First-principles data

Q: What does r²SCAN with the gap of HSE06, with independent particles give for monoclinic IrLiK3O4 [C2/c]?
A: The film extinction coefficient at 365 nm is 0.08 and the n (film, λ = 365 nm) is 2.07.

Task: estimate the r2SCAN result for tetragonal In2CuAsTe2 [I-4m2].
Answer: bulk modulus 52 GPa